Simulation summary

α-cristobalite SiO2(101) with 4.9 Q³ silanols/nm², surface Si atom (bonded to 3 O, and to Si of the adsorbate; 1.7 Å below the adsorbate-free surface's top heavy atom) beside reacted SiH2 (turned into H3OSi (with OH from the slab, on Si)), adsorbed at an areal density of 0.61/nm² by r2SCAN on r2SCAN+rVV10 geometries (remark: other products may be lower) → ground-state partial charge on Si from Bader analysis 2.20 e, Q_Bader of Si (final state, incl. core-hole charge) 2.17 e
H-terminated Si(100)-(2×1) (one H per dimer atom), surface Si atom (bonded to 3 Si, and to C of the adsorbate; 0.1 Å below the adsorbate-free surface's top heavy atom) beside reacted CF2 (turned into CHF2 (with H from the slab, on Si)), adsorbed at an areal density of 0.85/nm² by r2SCAN on r2SCAN+rVV10 geometries (remark: other products may be lower) → ground-state partial charge on Si from Bader analysis 0.55 e, Q_Bader of Si (final state, incl. core-hole charge) -0.71 e
β-Si3N4(0001) (6.0 NH2/nm², 6.0 NH/nm²), surface Si atom (bonded to 3 N, and to O of the adsorbate; 1.5 Å below the adsorbate-free surface's top heavy atom) beside reacted W(CO)6 (turned into C6H2NO6W (with NH2 from the slab, on Si)), adsorbed at an areal density of 0.67/nm² by r2SCAN on r2SCAN+rVV10 geometries (remark: other products may be lower) → ground-state partial charge on Si from Bader analysis 3.11 e, Q_Bader of Si (final state, incl. core-hole charge) 3.12 e